Computed values

Pb2P2O5 in Immm, orthorhombic; HSE06; calculated E_g: 0.0 eV
PuNTe in P4/nmm, +1% biaxial strain in the (001) plane; PBEsol; density of states within about 0.2 eV of the Fermi energy: 1.711 states/eV per atom; spin polarisation near the Fermi level: 75.52 %; max. atomic spin moment m_s: 3.938 μB; energy relative to the unstrained structure: 2.060 meV per atom; average in-plane normal stress (+ tensile, − compressive): 2.006 GPa
Ga2In4Se5S in P3m1, trigonal, external pressure of 6 GPa; rev-vdW-DF2; electron band mass: 0.08 m0
MgGe2 in P6/mmm, hexagonal; r2SCAN; average volume per atom: 19 Å³/atom
RhTa5 in Cmmm, orthorhombic, +1% uniaxial strain parallel to [100]; HSE06; density of states within about 0.2 eV of the Fermi energy: 0.543 states/eV per atom; energy relative to the unstrained structure: 1.150 meV per atom; uniaxial stress (tension positive): 1.619 GPa
Ba2Rh2Zn in R-3m, +1.6% biaxial strain in the (10-10) plane; vdW-DF-C09; density of states within about 0.2 eV of the Fermi energy: 0.951 states/eV per atom
W5Sc in C2/m, monoclinic; r2SCAN; density of states within about 0.2 eV of the Fermi energy: 0.651 states/eV per atom; arithmetic mean of the Voigt and Reuss shear moduli: 106.5 GPa; Young's modulus E in the Hill approximation: 278.2 GPa; Poisson's ratio from the Hill-averaged bulk and shear moduli: 0.306; polycrystalline longitudinal sound velocity: 4.847 km s⁻¹; polycrystalline shear wave velocity: 2.563 km s⁻¹
C4H12Cl2PtS2 in P21/c; r2SCAN+D3(BJ); electron band mass: 1.30 m0
Sc2TaFe in Imm2; HSE06; polycrystalline shear wave velocity: 3.293 km s⁻¹; θ_D from elastic constants: 413.2 K
Rb2SeBr6 in Fm-3m, on the lattice of Rb2SeCl6; SCAN (remark: doubtful); hole conductivity effective mass (directional harmonic mean): 0.816 m0
C14H30Cl2N4O8 in P1, triclinic, external pressure of 3 GPa; rVV10; distance from Cl to its farthest first-shell neighbor: 1.497 Å; volume change: -10.50 %
CoFe5MnGe in Cm, monoclinic; r2SCAN; net magnetization: 2.2 μ_B/atom